Simulation summary

crystal	space group	method	cell volume per atom [Å³ per atom]
ZnPH	Cc	r²SCAN	16.6
Heusler Ni2LiGe	Fm-3m	r²SCAN	11.1